With optB88-vdW, we obtain for a Ti atom occupying a Mo lattice site in β-molybdenum digermanide in I4/mmm (doped at 1 in 9, biaxially strained by +1% in the (001) plane) an electronic DOS in a window of about ±0.4 eV centered on the Fermi energy of 0.313 states/eV per atom.

With r²SCAN+D3(BJ)-ATM+SOC, we obtain for the (110) surface of PtAgCuZn in Pmm2 (8.9 Å film) (remark: doubtful: it includes the strain energy of another functional's geometry) a γ_surf of 1.39 J/m2.

With PET-OMAD-S (machine-learned potential), we obtain for MgCdIn4S8 in F-43m a ΔE_f of -0.75 eV atom⁻¹.

With DFT (PBE), we obtain for ordered W0.5Mo0.5N(110) surface in I4mm (4.0-Å-thick slab) a γ_surf of 1.48 J/m2.

Calculations on Y2Ni2Ge in Immm with PET-OMat-S (machine-learned potential) yield a bulk modulus B of 93 GPa.

With DFT (PBEsol), we obtain for a (100) film of Au3In (about 7 Å thick) a work function of 4.88 eV.

With DFT-LDA, we obtain for aluminium niobate(100) surface in P21 (14.6-Å-thick slab) (remark: doubtful: it includes the strain energy of another functional's geometry) a γ_surf of 1.54 J/m2.

With DFT (PBEsol), we obtain for a neutral W-site vacancy (next to 5 S and 1 Te) in a sheet of W3S5Te (27-atom supercell, elemental reference states) a defect formation enthalpy ΔH_f of 6.01 eV.

Calculations on CuAgCd in Cmcm with DFT (PBE) yield a calculated band-gap energy of 0.00 eV.

Calculations on ordered Sb2Se1.5S1.5 in Pmn21 with r2SCAN meta-GGA yield a m_h* (harmonic average over directions) of 1.489 mₑ.

With PBE+D3(BJ), we obtain for a two-dimensional (2D) nanosheet of Bi3Se4 in R-3m (1-layer-thick film) a ΔE_f of -0.27 eV atom⁻¹.

Calculations on a S atom occupying an As lattice site (site 5 of 6) in Ga2AlAs3 in Cm (S doping level: 8.33%) with PBE+D3 yield a calculated widest gap in the density of states around E_F of 0.575 eV and a calculated gap between the highest occupied and lowest unoccupied levels of 0.000 eV.

With r2SCAN meta-GGA, we obtain for B2 MgAu an electronic DOS in a window of about ±0.4 eV centered on the Fermi energy of 0.264 states/eV per atom.

With DFT (PBE), we obtain for ordered Hf0.75Zr0.25(11-20) surface in P-6m2 (8.0-Å-thick slab) (remark: doubtful) an electronic DOS in a window of about ±0.2 eV centered on the Fermi energy of 0.863 states/eV per atom.

With DFT (PBE), we obtain for a neutral Sc-site vacancy (site 2 of 2) in ordered Sc0.6Al0.4N in R-3m (40-site supercell) an avg. 1NN radial relaxation around the defect (+ outward, − inward) of 0.111 Å and a greatest distance moved by any host atom of 0.113 Å.

With DFT (PBEsol), we obtain for CrMoN2 in P63/mmc an electronic DOS in a window of about ±0.4 eV centered on the Fermi energy of 0.599 states/eV per atom.

Calculations on a Bi atom occupying a Ca lattice site (next to 2 Se and 4 Te) in ordered CaTe0.75Se0.25 in Pm-3m (Bi doping level: 25%) with HSE06 hybrid DFT (remark: doubtful) yield a total spin moment per cell of 0.325 Bohr magnetons and a highest spin magnetic moment among all atomic sites of 0.127 Bohr magnetons.

Calculations on the (11-20) surface of In2AlAs2Sb in P3m1 (6.5 Å film) with MACE-MPA-0 (machine-learned potential) yield a γ_surf of 0.48 J/m2.

Calculations on Co2NiSi6(11-20) surface in P-3m1 (3.8-Å-thick slab) with DFT (PBEsol) yield a mean nearest-neighbor separation of 2.275 Å, a slab thickness between the outermost nuclei of 2.091 Å and a minimum atomic pair distance r_min of 2.256 Å.

Calculations on CsCl-type VMn(110) surface (4.0-Å-thick slab) with LDA (VWN) (remark: doubtful) yield an electronic DOS in a window of about ±0.2 eV centered on the Fermi energy of 1.299 states/eV per atom.

Calculations on TaRu3 in Pm-3m with PET-OMAD-S (machine-learned potential) yield a cell volume per atom of 14.3 Å³/atom.

With DFT (PBEsol), we obtain for Ge6SnC in Cm (remark: doubtful: the cell and its end members may not have kept one structure) a formation energy referenced to the P3m1 phases of Ge3Sn and Ge3C of 11.9 meV/atom.

Calculations on a two-dimensional (2D) nanosheet of tungsten disulphide with r2SCAN meta-GGA yield an E_vac − E_VBM of 5.88 eV.

With DFT-LDA, we obtain for InTi2N MAX phase an electronic DOS in a window of about ±0.4 eV centered on the Fermi energy of 0.549 states/eV per atom.